DFT results

Cs2Cu2Cl2IBr (Amm2), +3% strain applied along the [001] axis
functional: PBEsol+U
calculated minimum vertical band gap: 2.403 eV

AlSbSiS (P3m1)
functional: rev-vdW-DF2
ΔE_f: -0.39 eV per atom

ZrWNb2 (Fm-3m)
functional: DFT-r2SCAN
density ρ: 10.51 g/cm³
mean nearest-neighbour distance: 2.871 Å
a-axis length: 6.630 Å
mean distance between the niobium site and the 8 closest atoms: 2.871 Å

LiAg3ZrSe4 (P-43m)
functional: DFT-r2SCAN
hole conductivity effective mass (directional harmonic mean): 0.631 m0